Computed values

Within DFT-r2SCAN, Ir3PZr5 (P63/mcm, #193) is found to have a total magnetic moment per atom of 0.00 μB per atom. Within DFT-r2SCAN, Cd4B6O12S (I-43m) is found to have a total magnetic moment per atom of 0.00 μB per atom. INbTe (R3m, #160) was studied in r2SCAN+rVV10, where its total magnetic moment per atom equals 0.00 μB per atom. Ba3Bi2Pd2S (R-3m, #166) was studied in DFT-r2SCAN, where its total magnetic moment per atom equals 0.00 μB per atom. Within r2SCAN+rVV10, NaLi2NbSe4 (I-42m) is found to have a total magnetic moment per atom of 0.00 μB per atom. c-sodium tetraselenophosphate was studied in DFT-HSE06, where its total magnetic moment per atom equals 0.00 μB per atom. Within DFT (LDA), Rb2KSiS3Cl (Cm) is found to have a total magnetic moment per atom of 0.00 μB per atom. BaMg2P2 (I4/mmm, #139) was studied in DFT-r2SCAN, where its total magnetic moment per atom equals 0.00 μB per atom. Within r2SCAN+rVV10, BrClF2K2 (C2/m, #12) is found to have a total magnetic moment per atom of 0.00 μB per atom. Within r2SCAN+rVV10, AuH2Hg2K (Immm, #71) is found to have a total magnetic moment per atom of 0.00 μB per atom. Within r2SCAN+rVV10, ordered Ga0.5Al0.5Se (R3m, #160) is found to have a total magnetic moment per atom of 0.00 μB per atom. H4IN phase III was studied in rev-vdW-DF2, where its total magnetic moment per atom equals 0.00 μB per atom. CsCu3Dy2S5 (Cmcm, #63) was studied in DFT-r2SCAN (remark: 4f moments left out), where its total magnetic moment per atom equals 0.00 μB per atom. Within DFT-r2SCAN, C4HgN4PbS4 (I222, #23) is found to have a total magnetic moment per atom of 0.00 μB per atom. yttrium hydride oxide (Pnma, #62) was studied in r2SCAN+rVV10, where its total magnetic moment per atom equals 0.00 μB per atom. Within DFT-r2SCAN, NaPdSn (Pnma) is found to have a total magnetic moment per atom of 0.00 μB per atom. Cl6K2RbTb (R3, #146) was studied in DFT-r2SCAN (remark: 4f moments left out), where its total magnetic moment per atom equals 0.00 μB per atom. BiClI2 (Imm2, #44) was studied in DFT-r2SCAN, where its total magnetic moment per atom equals 0.00 μB per atom. Within r2SCAN+rVV10, Bi5Sr3Ti (P63/mcm, #193) (remark: the magnetic order is undecided) is found to have a total magnetic moment per atom of 0.00 μB per atom. Within r2SCAN+rVV10, WOF2 (C2/m) is found to have a total magnetic moment per atom of 0.00 μB per atom. LiAu2Ga (Fm-3m) was studied in DFT-r2SCAN, where its total magnetic moment per atom equals 0.00 μB per atom. GeMo2Te5 (P3m1, #156) was studied in rev-vdW-DF2, where its total magnetic moment per atom equals 0.00 μB per atom. Within r2SCAN+rVV10, GaTe2Y (R-3m, #166) is found to have a total magnetic moment per atom of 0.00 μB per atom. Within DFT-r2SCAN, CaNaSbTe3 (Imm2, #44) is found to have a total magnetic moment per atom of 0.00 μB per atom. Within DFT-r2SCAN, LiGaTeS (Pna21) is found to have a total magnetic moment per atom of 0.00 μB per atom. Within r2SCAN+rVV10, AlF6LiNa2 (Fm-3m, #225) is found to have a total magnetic moment per atom of 0.00 μB per atom. Within r2SCAN+rVV10, HfI2S2 (C2/m, #12) is found to have a total magnetic moment per atom of 0.00 μB per atom. Nb2Ga7C (R-3m) was studied in DFT-r2SCAN, where its total magnetic moment per atom equals 0.00 μB per atom. Within r2SCAN+rVV10, Cu3KS2 (P-3m1, #164) is found to have a total magnetic moment per atom of 0.00 μB per atom. AgO (P21/c) was studied in DFT-r2SCAN, where its total magnetic moment per atom equals 0.00 μB per atom. Within r2SCAN+rVV10, Rb4Ga4SiBr12 (R3) is found to have a total magnetic moment per atom of 0.00 μB per atom. RbCuTe (Cmcm) was studied in r2SCAN+rVV10, where its total magnetic moment per atom equals 0.00 μB per atom.